We ran HSE06 on Zn2Cd2S3Se (Pmm2) and found that its atomic volume is 23.4 Å³/atom.
We ran HSE06+D3 on SnPt2O6 (C2/m, No. 12) (sheared by +4.5% between the [001] and [010] axes) and found that its theoretical direct band gap is 3.560 eV, its strain energy per atom is 5.112 meV per atom and its shear component of the stress tensor is 2.935 GPa.